{"formula": "IrRh2Pt", "sg": "No. 119", "xc": "PBEsol", "electron-phonon resistivity at 300 K [micro-ohm cm]": 7.2}
{"formula": "ZnTe", "xc": "PET-OMat-S (machine-learned potential)", "Tr(κL)/3 at 300 K [W/m·K]": 13.39, "mean κ_lat of the monoisotopic crystal at T = 300 K [W/m·K]": 13.78, "experiment": "thermal conductivity 0.18 W/(cm K) (300 K, lattice part)"}
{"formula": "K2V2Br5Cl", "sg": "No. 38", "xc": "r2SCAN+rVV10", "remark": "not the ground state; doubtful", "mh* (harmonic average over directions) [m0]": 2.625}
{"formula": "NiAs-type PtBi", "sg": "No. 194", "xc": "BEEF-vdW", "theoretical band gap [eV]": 0.00, "experiment": "band gap 0 eV (B8_1, a metal, no gap)"}